| Crystal | Symmetry | System | Method | Remark | Result |
|---|---|---|---|---|---|
| InAl$_{3}$As$_{4}$ | No. 215 | oxygen at the arsenic position ($\mathrm{O_{As}}$), an ordered alloy | DD-RSH-CAM | this method missed its lab check | trap level E$_{t}$ − E$_{v}$ (+1/−1) 1.08 eV; trap depth E$_{c}$ − E$_{t}$ (+1/−1) 1.17 eV |
| bare rutile TiO2(110) | - | ordered monolayer of the thiol C11H24OS (R-SH → RS* + H*, R = 11-hydroxyundecyl, H* on a surface anion), 2.61 molecules per nm², 1 per cell | optB88-vdW on rev-vdW-DF2 geometries | this kind of calculation missed its lab check; sensitive to the slab's thickness; such changes were mostly too negative | WF shift vs. uncoated substrate (flat-band vacuum-level step) -1.36 eV |
| the gas-phase protolysis Ni(EtCp)2 + N2H4 → Ni(NH2NH)(EtCp) + EtCpH | - | EtCpH: 1-ethylcyclopentadiene | r2SCAN-D4//ωB97X-D3(BJ) | the same calculation in ωB97M-V missed its lab check on transition metals' reaction enthalpies | H(products) − H(reactants) at 298 K 83.1 kJ/mol |
| B4 ZnO | - | nitrogen-lithium pair ($\mathrm{N_{O}}$–$\mathrm{Li_{i}}$), charge +1, spin 1/2, about Cs symmetry, nucleus: Zn with 3 O at 1.91 to 2.08 Å, 1 N at 1.96 Å and 1 Li at 2.38 Å, 1.96 Å from the atom with the most spin, mean of 2 alike | HSE06 | the isotropic part lacks core polarization | isotropic part of the zinc-67 hyperfine coupling -22.4 MHz; axial hyperfine parameter b(⁶⁷Zn) (where A∥ = a + 2b) -1.68 MHz |
| NbAl3 | I4/mmm | Pd migration by the vacancy mechanism, on Al's site, paired with a vacancy of Al | r2SCAN | not checked against measurements; activation energies built on it missed their lab check | barrier to migration parallel to the (001) plane 1.96 eV; upper limit on the migration energy for diffusion in all three dimensions 2.02 eV; highest transition-state energy among the impurity hops, referenced to the ground-state impurity–vacancy complex 1.96 eV |
| dissociation of adsorbed SiH$_{2}$Cl$_{2}$ into SiHCl$_{2}$* and H* on Si-terminated WSi$_{2}$(112) (tetragonal phase) bearing 9.6 CO per nm² | - | 1.24 nm² cell | harmonic transition-state theory on optB88-vdW//rev-vdW-DF2 | the same calculation in rev-vdW-DF2 missed its lab check on clean surfaces' barriers; the surface itself rearranges; the layer rearranges into a lower form than its reference; the layer has a lower arrangement that the search missed; counts from the reactant's rearranged layer; the top may be too high, as its layer is in a higher form than the reactant's; the search may have missed a lower arrangement of the layer; may include a further rebuilding of the surface; the layer is metastable; only an estimate, as no saddle converged | log₁₀ of the forward rate constant k$_{f}$ (s⁻¹) at 200 °C -10.3; log₁₀ of the forward rate constant k$_{f}$ (s⁻¹) at 300 °C -6.5; log₁₀ of the forward rate constant k$_{f}$ (s⁻¹) at 400 °C -3.9 |
| CaO | Fm-3m | in shear on (110) along [1-10], other stresses relaxed | RPBE | - | shear stress (true) at 1.4% applied shear strain 0.84 GPa; shear stress (true) at 3.5% applied shear strain 2.07 GPa; shear stress (true) at 7% applied shear strain 3.98 GPa; shear stress (true) at 10.5% applied shear strain 5.60 GPa |
| a free-standing (101) film of 6 cation layers cut from tetragonal (P42/nmc) ZrO2 | - | indexed on a 3.6 × 3.6 × 5.2 Å cell, 1×2 cell, bare, doped with 1 Si for Zr per 91 Å² cell, dopants in the middle layers | r2SCAN on r2SCAN+rVV10 geometries | not checked against measurements | Si incorporation energy with uptake of α-cristobalite SiO2 and release of monoclinic ZrO$_{2}$ 0.918 eV per Si; magnitude of the doping-induced change in the vacuum-level step 0.02 eV |
| monoclinic (P21/c) Hf0.5Zr0.5O2 with Sr on 3.12% of the cation sites and Ta on 6.25% of the cation sites | - | stress-free, one quasi-random Zr15Hf14Ta2SrO64 cell | PBEsol | not checked against measurements | shortest pseudocubic lattice parameter 5.118 Å; b$_{pc}$ (a$_{pc}$ ≤ b$_{pc}$ ≤ c$_{pc}$) 5.203 Å; longest pseudocubic axis 5.284 Å |
| single Ti adatom on Ru(0001) with both in-plane lattice constants reduced by 3% | - | - | r2SCAN+rVV10 | this method missed its lab check on metal adatoms | ΔE$_{ads}$ from the free atom (negative = exothermic) -5.707 eV |
| unimolecular gas-phase decomposition of Fe(CO)$_{3}$(OH$_{2}$) to Fe(CO)$_{3}$ + H$_{2}$O | - | - | CCSD(T)//ωB97X-D3(BJ) | not checked against measurements; some of this molecule's thresholds have a large triples correction; spin-contaminated | BDE(0 K) 0.89 eV |
| gaseous Sn(MeCp)2 | - | name: bis(methylcyclopentadienyl)tin | ωB97X-D3(BJ) | - | vibrational zero-point energy 6.065 eV |
| zinc-blende ZnS | F-43m | Be on Zn's site | r2SCAN | - | Bader charge on Be for defect charge state q = 0 1.68 e |
| isolated Ag_ad on Co(0001) (biaxial tension, ε = 1.5%) | - | - | RPBE | - | shortest distance to an Co atom at the transition state of the lowest-barrier hop 2.60 Å; saddle-point height over the outermost atom of the clean surface, lowest-energy hopping path 2.22 Å; Bader charge at the transition state of the lowest-barrier hop -0.02 e; adatom local spin magnetic moment, magnitude, by Hirshfeld analysis at the saddle of the minimum-barrier hop 0.01 Bohr magnetons |
| gaseous ZnEt2(NMe3) | - | name: diethyl(trimethylamine)zinc | binary-encounter-Bethe (BEB) theory on G0W0 levels//ωB97X-D3(BJ) | this method missed its lab check | maximum total electron-impact ionization cross section 27.3 Å² |
| (101) surface of α-cristobalite SiO$_{2}$ with a single-silanol density of 4.9 nm⁻² | - | C atom (in C12H14O3Y; bonded to H, 2 C and Y; one of 6 alike) of the adsorbed product of the step O-Y(MeCp)2* + O3 → O-Y(MeCp)(MeCpO3)* (earlier: Y(MeCp)3 binds at O-H and loses MeCp as MeCpH), coverage 0.61 per nm² | r2SCAN on r2SCAN+rVV10 geometries | the product may have lower forms | net Bader charge of the carbon atom in the ground state -0.23 e; QTAIM charge of C in the presence of the core hole, including the hole's charge -1.29 e; adsorbate Bader electron gain in the core-hole state (overstates charge transfer) 0.08; full span of initial-state C 1s XPS shifts within the set of like atoms (highest − lowest) 0.29 eV |
| the gas-phase dissociation BMe2(CH2SiMe3) → BMe2 + CH2SiMe3 | - | - | r2SCAN-D4//ωB97X-D3(BJ) | not checked against measurements | BDE(0 K) 4.16 eV |
| RuCp2 adsorbed on bare diamond(100), with symmetric dimers (2×1) | - | coverage 0.99 per nm², reacted: split into RuC10H8 (on C) and 2 × H (on C), 2 C-H bonds opened | RPBE-D3//r2SCAN+rVV10 | the same calculation in r2SCAN+rVV10 missed its lab check; other products may be lower | E$_{ads}$ for reactive adsorption from the gas phase (negative if exothermic) -6.16 eV |
| 2×1-reconstructed Si$_{0.5}$Ge$_{0.5}$(100) surface, one Cl per dimer atom | - | etch step (*Si)GeCl3 + Cl(g) → *Si• + GeCl4(g) (Cl• breaking the last Ge-Si back bond, from the Ge side; once the site has reacted with 2 Cl2), at a site where one Ge atom starts bonded to Cl at 2.17, Cl at 2.18, Cl at 2.19, Si at 2.53 Å, 1.22 nm² cell | transition-state theory on HSE06-D3(BJ)//r2SCAN+rVV10 | this method missed its lab check on barriers; a lower path may exist; includes the strain of a crowded layer; one random arrangement of the alloy; semilocal DFT tends to lower or remove radicals' barriers; without the halogen atom's spin-orbit coupling | log10 of the rate of passing over the activation barrier in s⁻¹ per available site, gas reactant at 1 Torr, 25 °C -0.7; log10 of the rate of passing over the activation barrier in s⁻¹ per available site, gas reactant at 1 Torr, 250 °C 1.5; log10 of the rate of passing over the activation barrier in s⁻¹ per available site, gas reactant at 1 Torr, 600 °C 2.7 |
| Sr-substituted Pbca HfO$_{2}$ (antipolar orthorhombic), Sr/(all cations) = 3.12%, compensating O vacancy site fraction = 1.56% | - | clamped to the polar phase's (001) plane at +2% biaxial strain, in its own lowest orientation, one quasi-random Hf31SrO63 cell | LDA | not checked against measurements | shortest pseudocubic lattice parameter 4.886 Å; b$_{pc}$ (a$_{pc}$ ≤ b$_{pc}$ ≤ c$_{pc}$) 5.082 Å; longest pseudocubic axis 5.297 Å |
| In-Ga-Zn oxide (amorphous, 2:1:3 metal atomic ratio) | - | In atom (neighbours O at 2.08, 2.13, 2.16, 2.18, 2.29 and 2.33 Å; nearest metal In at 3.14 Å), defect-free, quenched sample 5 | LAK ΔSCF on r2SCAN geometries | not checked against measurements; a learned potential made the glass | ΔBE(In 3d) relative to the In mean in the defect-free film -0.28 eV |
| Mo substituting for Si at the (101) twin boundary in MnP-type NiSi | - | 0.99 solute atoms per nm² | LAK + Landauer transport | the same calculation in r2SCAN missed its lab check on pure metals' clean boundaries; a lower structure may exist; may not be converged | solute-induced increase in specific grain boundary resistance 0.25 fΩ m²; resistance–area product (RA) 2.00 fΩ m²; average electron reflection coefficient 55.3 %; Landauer conductance per unit area 0.2761 ×10¹⁵ S/m² |
| near-interface C dangling bond (3 × Si back bonds) with CH$_{3}$ added, SiO$_{2}$ on polar 4H-SiC faces | - | 0.9 Å into the 4H-SiC from interface 2, the C face, (000-1), of 4H-SiC against SiO2 | r2SCAN | one site in one model; its depth differs with its charge; this method missed its lab check | C–H interatomic distance, q = 0 1.072 Å; harmonic wavenumber of the C-H stretching vibration for charge state 0 3282 cm-1; anharmonic carbon-hydrogen stretching wavenumber, charge 0 3173 cm-1; harmonic C–deuterium stretch wavenumber, q = 0 2410 cm-1; anharmonic C-D stretch wavenumber at charge state 0 2351 cm-1 |
| gaseous Al(GeH3)Cl2 | - | name: dichloro(germyl)aluminium | binary-encounter-Bethe (BEB) theory on G0W0 levels//ωB97X-D3(BJ) | this method missed its lab check | maximum total electron-impact ionization cross section 14.4 Å² |
| SiH$_{2}$I$_{2}$ + CH$_{3}$SH → SiHI$_{2}$SCH$_{3}$ + H$_{2}$ protolysis transition state in the gas phase | - | singlet path | ωB97X-D3(BJ) | - | breaking silicon–hydrogen bond distance 1.67 Å; Si–H Mayer BO (bond being broken) 0.60; breaking hydrogen–sulfur bond distance 1.52 Å; H–S Mayer BO (bond being broken) 0.57; r_Si–S (forming bond) 2.27 Å; MBO of the forming Si–S bond 0.83 |
| α-GaN | - | ruthenium at the gallium position ($\mathrm{Ru_{Ga}}$), charge +2, spin 1/2, about Cs symmetry, nucleus: Ga with 4 N at 1.93 to 2.03 Å, 3.26 Å from the atom with the most spin | HSE06 | the isotropic part lacks core polarization | principal value of A(⁶⁹Ga) closest to zero 2.96 MHz; gallium-69 hyperfine parameter along the principal axis of second-strongest coupling 3.64 MHz; principal value of A(⁶⁹Ga) with the greatest magnitude 22.2 MHz |
| non-crystalline As$_{2}$Se$_{3}$ | - | reaction As-As + HCl → As-Cl + H-As of one molecule with one As-As bond, at one 2.48 Å bond picked as typical, with the attacked As bonded to 2 Se and 1 As, and the leaving As to 2 Se and 1 As at angles of 97° and 102° to the bond | PBE0-D3(BJ) on r2SCAN+rVV10 geometries | barely checked against measurements; a learned potential made the glass; probably about 0.2 eV too low, to judge by coupled cluster on molecules; the attacked bond doesn't fully break | relative TS energy ΔE$_{TS}$ (w.r.t. the gas-phase reactant and guest-free glass) 1.27 eV; activation barrier ΔE‡ referenced to the molecule's most stable precursor state at the bond 1.52 eV |
| Ar at the Cu(111)/Ta$_{2}$N(0001) coincidence interface (trigonal Ta$_{2}$N, Ta-terminated) | - | one solute atom per 0.72 nm², matched at 13:9 surface cells, rotated by 13.9°, Ta2N strained by -1.2% and -1.2% | r2SCAN | this method missed its lab check; an idealized interface, with no sites tried inside the Ta2N; the conductor would break within itself first | Rice-Wang strengthening energy per solute atom (positive = strengthening, negative = embrittling), solute remaining on the Ta$_{2}$N surface -5.69 eV; areal change in work of separation caused by the solute (negative if embrittling), solute on the Ta$_{2}$N fracture surface -1.27 J/m^2 |
| amorphous In-Ga-Zn oxide (In:Ga:Zn = 1:1:2) | - | O atom (bonded to 2 Ga and 1 Zn; 3.51 Å from the defect) at an O vacancy (charge +2; the missing O was bonded to 1 Ga and 2 Zn; nearest metals Zn at 2.4 Å, Zn at 2.5 Å, Ga at 3.0 Å, Zn at 3.1 Å and Ga at 3.3 Å) | r2SCAN | not checked against measurements; a learned potential made the glass; without the cell's charged background, about 0.2 eV higher per unit of positive charge; with the core hole its sign may differ | initial-state ΔBE(O 1s) vs. the O mean in the defect-free film 0.24 eV; defect-induced initial-state shift in the O 1s binding energy of the same atom -0.09 eV |
| otherwise bare AlN(10$\bar{1}$0) surface | - | reaction C2H5* + H* → C2H6(g) (recombinative desorption) at two top atoms that face each other across a trough (Al-C2H5 and N-H), 1.23 nm² cell | r2SCAN+rVV10 | its k-points omit Γ, so the gap may be too wide; the initial surface has a lower form | pre-reaction HOMO level of the slab relative to E$_{vac}$ -5.41 eV; lowest unoccupied orbital energy of the unreacted slab on the vacuum scale -2.73 eV |
| In-Ga-Zn oxide (amorphous, 1:3:2 metal atomic ratio) | - | Zn atom (bonded to 4 O; 3.55 Å from the defect) at interstitial H (charge -1; as a hydroxyl; nearest metals Ga at 2.4 Å, Zn at 2.5 Å, In at 2.6 Å, Zn at 2.8 Å and Zn at 2.8 Å) | r2SCAN | such values missed their lab check; a learned potential made the glass; metals trap two of the electrons, and in HSE06 such forms are almost never as stable as charge +1 | QCC C_Q for Zn-67 18.6 MHz; EFG asymmetry parameter η 0.58 |
| reaction Ti(N(CH3)2)2Cl2* → Ti(N(CH3)2)2Cl* + Cl* on Al-terminated Al3Ti(110) precovered with 8.6 Cl per nm² | - | 1.4 nm² cell | optB88-vdW//rev-vdW-DF2 | the same calculation in rev-vdW-DF2 missed its lab check on clean surfaces' barriers; the surface itself rearranges; the layer rearranges into a higher form than its reference, and a lower one may exist; may include a further rebuilding of the surface; the layer is metastable; only an estimate, as no saddle converged | barrier height from the adsorbed reactant to the transition state 1.71 eV; transition-state level on the energy profile, with the gas-phase reactant as zero 0.82 eV |